We ran r2SCAN+rVV10 on Ag1 Ge1 La2 Se5 (Cmc2₁, No. 36) and found that its Fermi-level density of states is 0.050 per eV per atom.

We ran DFT-r2SCAN on Mn1 Si2 Zr1 (Immm, No. 71) and found that its Fermi-level density of states is 0.36 per eV per atom.